| formula | symmetry | system | method | remark | hole effective mass m_h* harmonically averaged over directions [mₑ] |
|---|---|---|---|---|---|
| akimotoite (MgSiO3) | R-3 | -1% biaxial strain in the (0001) plane | GGA-PBE | doubtful | 2.973 |
| RuO4 | P-43n | P = 0.5 GPa | r2SCAN+rVV10 | - | 3.388 |